Simulation summary

Within HSE06 on r²SCAN geometries, a Ga atom (bonded to 5 O at 1.86 to 2.29 Å) in low-density a-InGaZnO4 model with ρ = 5.53 g·cm⁻³ (no defects, quench #3) (remark: such values missed their lab check; a learned potential made the glass) is found to have a ⁷¹Ga quadrupole coupling C_Q (eQV_zz/h) of -25.6 MHz.